| compound | space group | method | result |
|---|---|---|---|
| LuY$_9$Co$_8$Al$_6$ | Pm | DFT-r2SCAN | bulk modulus B$_0$ 70 GPa |
| Ba$_5$Pt$_2$Ga$_2$O$_5$ | P4/mmm | DFT-r2SCAN | net spin moment 0.0 μB per atom |
| Ba3ScBi3 | Cmce | r2SCAN+rVV10 | mass per unit volume 6.09 g/cc; decomposition energy ΔE$_d$ (compound minus competing phases) 8 meV per atom; cohesive energy E$_c$ 3.74 eV per atom |
| CaHgTe2 | Pa-3 | r2SCAN+rVV10 | volume per atom 32 Å³ per atom |